Calculated properties

FeOCl in Pmmn, no. 59 by r2SCAN+U → net magnetic moment μ 0.00 μB/atom
Mg3Sb2As4 in R-3m, no. 166 by r2SCAN+rVV10 → net magnetic moment μ 0.00 μB/atom